Calculated properties

Within harmonic transition-state theory on r2SCAN+rVV10//rev-vdW-DF2, the reaction AlH(N(CH3)2)* → AlH* + N(CH3)2* on Al/Ir-terminated IrAl(110) (remark: the same calculation in rev-vdW-DF2 missed its lab check on barriers; a bond is so stretched that an adsorbate may be little more than its pieces; the barrier may be far too high, as the path may not begin at the reactant's lowest pose) is found to have a log10(k1/s⁻¹), forward step, T = 200 °C of -2.2, a log10(k1/s⁻¹), forward step, T = 300 °C of 0.1 and a log10(k1/s⁻¹), forward step, T = 400 °C of 1.8.
Within harmonic transition-state theory on rev-vdW-DF2, the reaction H2O* → OH* + H* on Co/Si-terminated CoSi2(110) (remark: this method missed its lab check on barriers) is found to have a log10(k1/s⁻¹), forward step, T = 200 °C of 7.4, a log10(k1/s⁻¹), forward step, T = 300 °C of 8.1, a log10(k1/s⁻¹), forward step, T = 400 °C of 8.7, a log10 of the site-normalized backward rate constant in s⁻¹ at unit coverages, 300 °C of 1.8 and a log10 γ at 300 °C, γ = reaction probability per gas-surface collision of -2.7.
CH₃OH* → CH₂OH* + H* on N/Ti-terminated TiN(100) was studied in harmonic transition-state theory on optB88-vdW//rev-vdW-DF2 (remark: the same calculation in rev-vdW-DF2 missed its lab check on barriers), where its log10(k1/s⁻¹), forward step, T = 200 °C equals -3.6, its log10(k1/s⁻¹), forward step, T = 300 °C equals -0.9, its log10(k1/s⁻¹), forward step, T = 400 °C equals 1.0, its log10 of the site-normalized backward rate constant in s⁻¹ at unit coverages, 300 °C equals 6.2 and its log10 γ at 300 °C, γ = reaction probability per gas-surface collision equals -10.8.
MoO(OH)Cl₂* → MoO₂Cl₂* + H* on the Si-terminated (101̄1) surface of hexagonal MoSi₂ was studied in harmonic transition-state theory on RPBE//rev-vdW-DF2, where its log10(k1/s⁻¹), forward step, T = 200 °C equals 6.7, its log10(k1/s⁻¹), forward step, T = 300 °C equals 7.8, its log10(k1/s⁻¹), forward step, T = 400 °C equals 8.5 and its log10 of the site-normalized backward rate constant in s⁻¹ at unit coverages, 300 °C equals 1.5.